Ni2CuAl3 (space group P4mm, no. 99), Ga incorporated on the Ni sublattice (next to 9 Al, 1 Cu and 4 Ni), 1 out of 8 by DFT (PBEsol) → lattice constant a 3.110 Å, lattice constant c 7.866 Å, mean distance from the doped site to its 14 nearest neighbours 2.819 Å, change in volume per atom 2.641 %
BaPbS2 (space group R-3m), Sb substituting for S, 1 in 14 by DFT (PBEsol) → lattice constant a 4.382 Å, lattice constant c 21.23 Å, mean distance from the doped site to its 6 nearest neighbours 3.208 Å, change in volume per atom 1.776 %